DFT results

According to DFT (r2SCAN), Mo$_2$Co$_5$Pt (Amm2, orthorhombic) has a net magnetic moment of 0.54 μB per atom.

According to AM05, Cu$_2$Co$_2$PtNi (P4/mmm, tetragonal) has a net magnetic moment of 0.66 μB per atom.

According to TM, IrWO$_4$ (I4$_1$md, tetragonal) (remark: doubtful: a missing or small moment may come from starting with too little spin, or none) has a net magnetic moment of 0.00 μB per atom.

At the r2SCAN+rVV10 level, HFeO$_2$ (P1, triclinic) shows a net magnetic moment of 0.00 μB per atom.

At the hybrid DFT (HSE06) level, MnNi$_3$Ga$_2$ (P$\bar{3}$m1, trigonal) (+1.5% (0001) biaxial strain) shows a net magnetic moment of 1.00 μB per atom.

According to DFT (PBEsol), BaCrF$_6$ (R$\bar{3}$m, rhombohedral) (-1% (0001) biaxial strain) has a net magnetic moment of 0.25 μB per atom.

At the WC level, MnPd$_7$ (Fm$\bar{3}$m, cubic) (with the lattice vectors of MnFe$_7$) shows a net magnetic moment of 0.63 μB per atom.

According to SOGGA, CoPt$_2$Cu$_3$ (Cmcm, orthorhombic) has a net magnetic moment of 0.25 μB per atom.

According to optB86b-vdW, Co$_4$Al$_3$Ge (P4/mmm, tetragonal) (-3% (001) biaxial strain) has a net magnetic moment of 0.08 μB per atom.

According to r2SCAN+D3(BJ), Rb$_2$VCl$_3$F (Immm, orthorhombic) (uniaxial strain ε = +1.6% along [001]) (remark: not the ground state) has a net magnetic moment of 0.43 μB per atom.

According to r2SCAN-L, Sr$_2$MnO$_2$Cl$_2$ (I4/mmm, tetragonal) has a net magnetic moment of 0.68 μB per atom.

At the AM05+U level, Gd$_3$ScO (Pm$\bar{3}$m, cubic) (at a pressure of 6 GPa) (remark: not the ground state) shows a net magnetic moment of 4.40 μB per atom.